second intermediate species formed as HCl splits the gallium–arsenic bond of Ga(OH)2(H2O)-AsH2 (a cluster mimicking GaAs) in aqueous solution, 3 further explicit waters, etchant at 1 mol/L, its parts already together, a path on which the metal first binds the new group; at this point: with the bond whole and a new group other than water on the metal; ωB97M-V/SMD//B3LYP-D4; Wiberg bond order (WBO) of the gallium–arsenic bond to the leaving group 0.43; intrinsic atomic orbital (IAO) charge on the Ga center 1.07 e; IAO charge q(As) of the leaving atom 0.29 e; Ga-Cl Wiberg bond order (new bond) 0.79